[HSE06 on r2SCAN geometries] amorphous In-Ga-Zn oxide (In:Ga:Zn = 3:2:1), In atom (bonded to 6 O; 2.69 Å from the defect) at interstitial H (charge -1; as a hydroxyl; nearest metals Zn at 2.3 Å, Ga at 2.5 Å, In at 2.7 Å, In at 2.7 Å and In at 2.7 Å) (remark: such values missed their lab check, which had only other elements; a learned potential made the glass; it may ionize in a larger cell; metals trap two of the electrons, and in HSE06 such forms are almost never as stable as charge +1; includes a lasting rearrangement of the glass): quadrupole coupling C_Q of ¹¹⁵In = 167 MHz
[LDA + Kubo-Greenwood on PBEsol geometries] Ta2N (space group P-3m1), random substitution of nitrogen by oxygen, concentration 18% on the nitrogen sublattice, 6.1 per 100 sites overall, frozen ions, orientationally averaged (remark: not checked against measurements; the extrapolation to zero broadening is over 20% unsure; a cell changed shape, which a film might not allow): residual resistivity = 13.5 μΩ cm, residual resistivity per defect concentration = 2.2 μΩ cm per % of sites
[scalar-relativistic PBE0] an isolated pair of neutral Ar and Zn atoms, lowest electronic state found, head-on collision, by centre-of-mass energy (remark: not checked against measurements): distance of closest approach (at 1 eV) = 2.316 Å, distance of closest approach (at 3 eV) = 1.917 Å, distance of closest approach (at 10 eV) = 1.543 Å, distance of closest approach (at 30 eV) = 1.251 Å, distance of closest approach (at 100 eV) = 0.948 Å, distance of closest approach (at 300 eV) = 0.711 Å
[r2SCAN+rVV10] fluorine-terminated silicon (111) with one Si-F bond per top-layer atom, etch step (*Si)SiF3 + H2O(g) → *SiH + SiF3(OH)(g) (H2O breaking the last Si-Si back bond; once the site has reacted with 2 F2), 1.15 nm² surface cell (remark: an adsorbed atom starts beneath the surface): zero-point correction to the adsorption energy before reaction = 0.07 eV
[r²SCAN] non-crystalline In-Ga oxide of metal composition In:Ga = 1:2, Ga atom (bonded to 6 O; to 5 O without the defect; 2.35 Å from the defect) at interstitial H (charge -1; as a hydroxyl; nearest metals Ga at 2.3 Å, Ga at 2.5 Å, In at 2.7 Å, Ga at 2.9 Å and In at 3.1 Å) (remark: not checked against measurements; a learned potential made the glass; metals trap two of the electrons, and in HSE06 such forms are almost never as stable as charge +1; without the cell's charged background, about 0.2 eV higher per unit of positive charge; with the core hole its sign may differ): initial-state Ga 1s binding-energy shift (relative to its element's mean in the defect-free film) = 0.06 eV, initial-state Ga 1s binding-energy shift (relative to the same atom without the defect) = 0.30 eV
[transition-state theory on ωB97M-V//r2SCAN+rVV10 with a CCSD(T) cluster correction] α-cristobalite SiO2(101) surface with a single-silanol density of 4.9 nm⁻², reaction O-H* + SiMe3Cl + H2O → O-SiMe3* + HCl + H2O (first ligand exchange), 1.63 nm² surface cell (remark: r2SCAN+rVV10 missed its lab check on barriers): log10 of the rate constant of crossing the barrier in s⁻¹ (from the adsorbed state, 100 °C) = -6.3, log10 of the rate constant of crossing the barrier in s⁻¹ (from the adsorbed state, 200 °C) = -2.7, log10 of the rate constant of crossing the barrier in s⁻¹ (from the adsorbed state, 300 °C) = -0.3, log10 of the rate constant of crossing the barrier in s⁻¹ (from the adsorbed state, 400 °C) = 1.3
[PBEsol] anatase-phase TiO2 with 1 Ga substituted for Ti and 1 Li inserted interstitially in a cell of 8 formula units, lowest-energy configuration found, relaxed to zero stress, space group P222, parent anatase axes with a ≤ b, single domain at 0 K and constant strain (remark: the same calculation in r2SCAN+rVV10 missed its lab check): mean static permittivity = 70.9, static permittivity along a = 91.3, static permittivity along b = 91.3, static permittivity along c = 30.0
[HSE06 on r2SCAN+rVV10 geometries] Y-doped tetragonal (P42/nmc) Hf0.5Zr0.5O2 with Y on 6.25% of cation sites and compensating vacancies on 1.56% of O sites, Hf15Zr15Y2O63 SQS supercell, one configuration, matched to the polar phase's (111) plane at -3% biaxial strain, own lowest-energy orientation (remark: not checked against measurements; the tetragonal cell is distorted, and is tetragonal only on average): theoretical band gap (counting any defect levels) = 5.47 eV